compound, space group, theory, "electrons per atom (filled shells, Ge 4p)", "band centre from the Fermi level (filled shells, Ge 4p) [eV]"
monoclinic BaPt₃Ge₂, "C2/m, monoclinic", r²SCAN, 3.0, -3.82